Task: estimate the r2SCAN+rVV10 result for bis(cyclopentadienyl)dihydridomolybdenum adsorbed on bare TiN(100) surface (1.16 nm² periodic slab model) (remark: crowded by its periodic images; the adsorbed molecule has a nearly broken bond).
Answer: change in the cell's dipole moment on adsorption (positive if its positive end points outward) -0.18 e Å, work-function shift on adsorption 0.26 eV, zero-point energy (ZPE) contribution to the adsorption energy -0.08 eV and harmonic-limit adsorption entropy at 250 °C, 1 bar -191 J/(mol K)

Q: What does r2SCAN+rVV10 give for HfI4 adsorbed on amorphous HfO2 with 6.7 OH per nm² (1.19 nm² cell) (remark: one patch of a glass that a learned potential made)?
A: The change in the cell's dipole moment on adsorption (positive if its positive end points outward) is -1.03 e Å, the zero-point energy (ZPE) contribution to the adsorption energy is 0.03 eV and the harmonic-limit adsorption entropy at 250 °C, 1 bar is -200 J/(mol K).

Q: What does r2SCAN+rVV10 give for BCl3 adsorbed on amorphous SiO2 after drying, with exposed, strained Si and a free OH coverage of 1.4 per nm² (1.45 nm² periodic slab model) (remark: one patch of a glass that a learned potential made; the slab has a lower form)?
A: The change in the cell's dipole moment on adsorption (positive if its positive end points outward) is -0.19 e Å, the zero-point energy (ZPE) contribution to the adsorption energy is 0.04 eV and the harmonic-limit adsorption entropy at 250 °C, 1 bar is -166 J/(mol K).